Computed values

According to rev-vdW-DF2, Pb substituting for In in a sheet of InGaSe3 (14.3% Pb) (remark: doubtful) has a WF of 5.8 eV.

According to PBEsol, tetragonal IrPd in P4/mmm, no. 123 has a density of states within about 0.2 eV of the Fermi energy of 1.307 states/eV per atom.

As measured, Bi2O3 (P-421c) has a band gap of 2.58 eV (β, indirect). According to r²SCAN+rVV10, Bi2O3 in P-421c has a calculated VBM–CBM gap of 1.7 eV.

At the PBEsol level, the (110) surface of orthorhombic TiSnSe4 in Imma, no. 74 (film 7.8 angstroms in thickness) shows an ionization potential (IP) of 5.7 eV.

According to SevenNet-l3i5 (machine-learned potential), monoclinic Ge2Sn3SiN8 in C2, no. 5 has an arithmetic mean of the Voigt and Reuss shear moduli of 58.94 GPa, a Young's modulus (Voigt–Reuss–Hill average) of 155.9 GPa, an ω_max(Γ) of the simulation cell of 784.6 cm⁻¹, a Poisson's ratio (Voigt–Reuss–Hill average) of 0.323, an estimated Vickers hardness (empirical correlation) of 8.900 GPa and a speed of sound (longitudinal, polycrystalline) of 6.263 km s⁻¹.

According to PBEsol, zirconium incorporated on the scandium sublattice (Zr_Sc) in rock salt ScN (1 out of 16) has a unit-cell parameter a of 4.476 angstrom, an average bond length at the dopant site (6 nearest neighbors) of 2.224 angstrom and a relative change in volume per atom of 0.253 %.

According to PET-OMAD-S (machine-learned potential), CsTlMg2Cl6 in P-6m2 has an ω_max(Γ) of the simulation cell of 383.7 cm⁻¹.

At the PBE+D3(BJ) level, a neutral lithium interstitial (Li_i) in monoclinic SnSi4C3Ge2 in Cm, no. 8 (periodic cell with 30 atoms) shows a density of states within about 0.4 eV of the Fermi energy of 0.197 states/eV per atom.

At the vdW-DF-cx level, a neutral Li interstitial in Li8PbO6 in R-3 (30-atom cell, from the pure elements) shows an energy of formation of -0.4 eV.

According to PBE, a neutral germanium monovacancy (V_Ge) (next to 1 C) in rhombohedral Ge3C in R3m, no. 160 (28-site supercell, μ_Ge at the Ge-rich limit) has an energy of formation of 0.0 eV.

At the PBE+D3(BJ) level, monoclinic HfSnS2Te2 in Pm, no. 6 shows an enthalpy of formation of -0.7 eV atom⁻¹.

At the RPBE level, rhombohedral NaLiTaNbO6 in R3, no. 146 shows a calculated VBM–CBM gap of 3.3 eV.

According to PBE+D3(BJ), a 2D form of monoclinic NbWS3Se in Cm, no. 8 (layer number N = 1) (remark: doubtful) has a WF of 5.5 eV.

At the PET-OMAD-S+D3(BJ) (machine-learned potential) level, trigonal Al3NPAs in P3m1, no. 156 shows a bulk modulus B_0 of 98 GPa.

According to PBEsol, a neutral nitrogen interstitial (N_i) in tetragonal W2B in I4/mcm, no. 140 (periodic cell with 24 atoms) has a density of states within about 0.4 eV of the Fermi energy of 0.515 states/eV per atom.

According to PET-OMat-S (machine-learned potential), the (001) surface of orthorhombic GeTe in Pnma, no. 62 (film 6.4 angstroms in thickness) has a specific surface energy of 0.3 J/m².

According to PBEsol, the (010) surface of monoclinic InTe in C2/m, no. 12 (film 6.7 angstroms in thickness) has a conduction band minimum below the vacuum level of 4.7 eV.

According to PBE, In3AlSb2P2 in Pmm2 has a volume of 30 A^3/atom.

According to PBEsol, the (001) surface of orthorhombic Nb2W in Fmmm, no. 69 (film 13.7 angstroms in thickness) has a ⟨d_NN⟩ of 2.740 angstrom, a slab thickness between the outermost nuclei of 11.30 angstrom and a shortest interatomic contact of 2.722 angstrom.

According to PBEsol, the (001) surface of orthorhombic Ge in Cmcm, no. 63 (d_slab = 19.8 Å, hydrogen termination) has a film thickness t between the outermost non-hydrogen atom centers of 17.31 angstrom and a minimum pair distance r_min (H atoms omitted) of 2.442 angstrom.

At the RPBE level, the (001) surface of B1 PbSe (film 15.2 angstroms in thickness) (remark: doubtful: it includes the strain energy of another functional's geometry) shows a specific surface energy of 0.1 J/m².

At the PBEsol level, bismuth incorporated on the tellurium sublattice (Bi_Te) in rhombohedral PbSnSeTe in R3m, no. 160 (1 out of 7) (remark: doubtful) shows an energy of substitution of 1.1 eV.

At the HSE06@PBE level, the (100) surface of orthorhombic HfGeO4 in Cmmm, no. 65 (film 9.8 angstroms in thickness) shows a calculated VBM–CBM gap of 2.4 eV.

According to PBEsol, monoclinic BaHgPb in C2/m, no. 12 has an enthalpy of formation of -0.6 eV atom⁻¹.